First-principles data

r2SCAN predicts that As₂Ba₂Mg₂Se (space group No. 166) has a density of 4.41 g/cm³, an energy above competing phases of 7 meV/atom and a cohesive energy of 3.75 eV/atom.
HSE06 predicts that La₉Ni₅O₁₉ (space group No. 42) has a theoretical least direct gap of 2.54 eV, a density of 6.56 g/cm³ and an energy above competing phases of 70 meV/atom.
HSE06 predicts that calcium-ferrite-type CaGa₂O₄ (space group No. 62) has a theoretical least direct gap of 5.18 eV.
r2SCAN+rVV10 gives the (010) surface of Bi3SbTeSe3S4 (space group Cm) a surface energy of 0.51 J/m².